Simulation summary

DFT-HSE06 run on NaRuO₃ in Pnma, no. 62 finished: calculated band gap Eg = 1.4 eV